Computed values

At the r2SCAN meta-GGA level, In₅P₃S₃ (#25) shows a r2SCAN phonon thermal conductivity in the a direction at room temperature from Boltzmann transport theory of 10.40 W/(m K), a lattice contribution to the thermal conductivity along b at room temperature (Boltzmann transport, r2SCAN meta-GGA) of 4.13 W/(m K), a lattice contribution to the c-axis thermal conductivity at room temperature from Boltzmann transport theory at the r2SCAN level of 6.26 W/(m K), a phonon mean free path at which the normalized cumulative κL reaches 0.5 (BTE with r2SCAN, T = 300 K) of 85.6 nm, an isotope-pure κph at room temperature, averaged over directions (BTE, r2SCAN) of 6.95 W/(m K) and a proportion of heat-carrying phonon scattering due to four-phonon interactions in an r2SCAN BTE calculation at room temperature of 28.4 %. At the HSE06 hybrid DFT level, NaPdF₃ (sodium palladium fluoride) (#62) shows a heat of formation of -1.99 eV atom⁻¹.